Simulation summary

Crystal  Symmetry  System  Functional  Remark  Formation energy from the elements [eV/atom]  experiment
Ti5Al2C3  No. 166  -  DFT (r2SCAN)  -  -0.85  -
CaNb2O3(PO4)2  No. 15  -  DFT (r2SCAN)  -  -2.85  -
Mn2VSbO6  No. 14  -  r²SCAN+U  -  -2.04  -
ZrSnS4  No. 31  -  r²SCAN+rVV10  -  -1.09  -
P0.367Ga0.633N  No. 186  chemically disordered alloy  DFT (r2SCAN)  The cell didn't keep the structure that is given, since its atoms moved up to 2.7 Å from their sites, so its values are those of a distorted form; Its mixing energy is beyond any such alloy's, so the calculation probably failed  -0.27  -
Y0.767Sn0.233Te  No. 225  chemically disordered alloy  r²SCAN+rVV10  The cell didn't keep the structure that is given, since its atoms moved up to 1.5 Å from their sites, so its values are those of a distorted form  -1.27  -
cubic SrHfO3  No. 221  -  DFT (r2SCAN)  -  -3.61  SrHfO3 (Pnma): formation enthalpy -426.26 kcal/mol (298 K)
CuNbTe2  No. 11  -  DFT (r2SCAN)  -  -0.40  -
paramelaconite (Cu4O3)  -  -  DFT (r2SCAN)  -  -0.65  -
Ir3Se8  No. 148  -  DFT (r2SCAN)  -  -0.35  -
Zr0.5Ti0.5  No. 194  chemically disordered alloy  DFT (r2SCAN)  -  0.07  -
Ti5NbC6  No. 12  -  DFT (r2SCAN)  -  -0.95  -
CdIn4Sb4S  R3m  -  r²SCAN+rVV10  -  -0.28  -
Co2Mn0.75Ta0.25Al  No. 225  chemically disordered alloy  DFT (r2SCAN)  -  -0.40  -
BaSrPd  No. 156  -  r²SCAN+rVV10  -  -0.39  -
MgGe0.125Si0.875P2  No. 122  chemically disordered alloy  DFT (r2SCAN)  -  -0.51  -
CuAl0.375In0.625S2  I-42d  random alloy  DFT (r2SCAN)  -  -0.76  -
GdDyO3  No. 206  chemically disordered alloy  DFT (r2SCAN)  -  -3.81  -
Bi2CuO4  P4/ncc  -  DFT (r2SCAN)  -  -1.16  -
Co0.25Al3.75C3  No. 166  chemically disordered alloy  DFT (r2SCAN)  -  -0.13  -
Ir2CuAl4  No. 166  -  DFT (r2SCAN)  -  -0.77  -
ZnTe  No. 164  -  r²SCAN+rVV10  -  -0.43  ZnTe (F-43m): formation enthalpy -28.1 kcal/mol, or -0.609 eV/atom (298 K)
AgGa0.25In0.75Se2  No. 122  chemically disordered alloy  r²SCAN+rVV10  -  -0.50  -
Ca4Bi0.467P1.533O  I4/mmm  random alloy  r²SCAN+rVV10  -  -1.87  -